DFT results

crystal; symmetry; system; theory; remark; result
Ti4TaNb2Al9; #47; (010)-plane biaxial strain: +3%, cell clamped out of plane; PET-OMat-S (machine-learned potential); -; "strain energy per atom 24.15 meV/atom; direction-averaged in-plane stress σip (positive for tension) 7.539 GPa"
CsTe2O6; #166; ε_biax = -1% in the (11-20) plane; PET-MAD-S 1.6 (machine-learned potential); doubtful; "strain energy per atom 2.421 meV/atom; direction-averaged in-plane stress σip (positive for tension) -2.516 GPa"
Co4GeSi3; #146; +2% [11-20] uniaxial strain; GFN1-xTB (tight binding); -; "strain energy per atom 2.710 meV/atom; tension-positive uniaxial stress 3.673 GPa"
SiGe7; #215; ε_biax = -1% in the (001) plane; SevenNet-l3i5 (machine-learned potential); -; "strain energy per atom 1.547 meV/atom; direction-averaged in-plane stress σip (positive for tension) -1.074 GPa"
Ba2SrTi3O9; Amm2; -2.4% biaxial strain in the (001) plane; MACE-MPA-0+D3(BJ) (machine-learned potential); -; "strain energy per atom 17.13 meV/atom; direction-averaged in-plane stress σip (positive for tension) -9.370 GPa"
Co2PBr; P-6m2; -1% biaxial strain in the (0001) plane; MACE-MPA-0 (machine-learned potential); -; "strain energy per atom 1.225 meV/atom; direction-averaged in-plane stress σip (positive for tension) -1.281 GPa"
CrNiAs; P-62m; -1.2% biaxial strain in the (0001) plane; MACE-MPA-0 (machine-learned potential); -; "strain energy per atom 2.611 meV/atom; direction-averaged in-plane stress σip (positive for tension) -2.676 GPa"
Mn3Ni3Sn2; #6; +1.2% [100] uniaxial strain; MACE-MPA-0 (machine-learned potential); -; "strain energy per atom 0.787 meV/atom; tension-positive uniaxial stress 1.422 GPa"